formula & system & functional & IAO charge on La [e] & IAO ligand charge q(H$_{2}$PO$_{4}$), mean per ligand [e] & average H2O ligand charge (IAO) [e] & partial charge on the most positive H atom from intrinsic atomic orbital analysis [e] \\
\hline
[La(H$_{2}$PO$_{4}$)$_{2}$(H$_{2}$O)$_{7}$]⁺(aq) & tricapped trigonal prismatic, singlet, ligand bound by 2 phosphoryl O, protonated at phosphoryl O ×4; ligand, in any protonation state: phosphate & ωB97M-V/SMD//B3LYP-D4 with no outer waters & 1.66 & -0.69 & 0.10 & 0.440 \\